Computed values

According to GW (G0W0 from HSE06), In2Al3PAs4 (Imm2, no. 44) ((001) in-plane biaxial strain of +1%) has a calculated band-gap energy of 2.03 eV.
According to HSE, RbAlAsH (P6_3mc, no. 186) has a calculated band-gap energy of 2.80 eV.
At the r2SCAN+D3(BJ) level, Ti2VS4Te2 (P3m1, no. 156) (same cell size and shape as W2VS4Te2) shows a mean density of states in a window of roughly ±0.2 eV centred on EF of 0.428 states/eV per atom, a spin polarization ratio near the Fermi energy of -23.54 % and a maximum local spin moment of 0.974 Bohr magnetons.
At the GGA-PBEsol level, Sr2Ca2PBiO (I4mm, no. 107) (remark: doubtful) shows a hole eff. mass (directional harmonic avg.) of 0.294 m₀.
According to PBEsol+U, VTe (Cmcm, no. 63) has a magnetic moment of 0.00 μ_B/atom.
According to PET-OMat-S (machine-learned potential), Cs2Pt4SeS5 (Cm, no. 8) has an enthalpy of formation of -0.70 eV/atom.
According to GGA-PBEsol, BaEu2Cu6Al3 (C2/m) (+2.4% biaxial strain in the (010) plane) has an a-axis length of 7.545 angstrom, a cell parameter along the b axis of 12.61 angstrom, a cell parameter along the c axis of 5.851 angstrom, a ρ_calc of 5.978 g/cc, an avg. NN distance rNN of 2.598 angstrom and a shortest Cu–neighbor distance in the first coordination shell of 2.460 angstrom.
At the HSE level, La2CoPtC (P4/mmm, no. 123) shows a mean density of states in a window of roughly ±0.2 eV centred on EF of 0.396 states/eV per atom, a modulus of rigidity (Hill average) of 37.62 GPa, an E_VRH of 101.3 GPa, a second-order elastic constant C11 of 189.8 GPa, a second-order elastic constant C12 of 71.36 GPa and a second-order elastic constant C13 of 40.78 GPa.
According to PET-OMat-S (machine-learned potential), CaVMnP2 (I-4m2, no. 119) has a bulk modulus B of 54 GPa.
At the r2SCAN+D3(BJ) level, CF3I (Cmce, no. 64) (P = 0.5 GPa) shows an electron effective mass m* of 9.17 m₀.
According to GGA-PBEsol, FeTi2Te4 (C2/m, no. 12) has a bulk modulus B of 86 GPa.
At the SOGGA level, LiSnCl3 (Pm) shows a bulk modulus B of 14 GPa.
At the r2SCAN+rVV10 level, Al3B3N5As (Cm, no. 8) shows a mean density of states in a window of roughly ±0.4 eV centred on EF of 0.086 states/eV per atom.
At the MACE-MPA-0 (machine-learned potential) level, IrAgCuAl5 (P3m1, no. 156) shows a lowest optical phonon frequency at Γ (imaginary shown as negative) of 54.52 1/cm.
At the r2SCAN-L level, KTaO3 (Pm-3m) (-1% biaxial strain in the (110) plane) (remark: doubtful) shows a hole eff. mass (directional harmonic avg.) of 1.540 m₀.
According to r²SCAN, NbSi (Cmmm, no. 65) has a calculated band-gap energy of 0.00 eV.